Calculated properties

| Formula | Case | Method | Remark | Quadrupole coupling C_Q of ¹⁷O [MHz] |
|---|---|---|---|---|
| a-InGaZnO4 (low density, 4.75 g/cc) | O atom (bonded to 2 In and 1 Zn; 3.04 Å from the defect) at an O vacancy holding two H (charge 0; as two H on metals; the missing O was bonded to 2 In and 1 Ga; nearest metals Ga at 1.9 Å, In at 2.3 Å, In at 2.3 Å, In at 3.5 Å and Zn at 4.0 Å) | HSE06 on r2SCAN geometries | such values missed their lab check; a learned potential made the glass | 5.14 |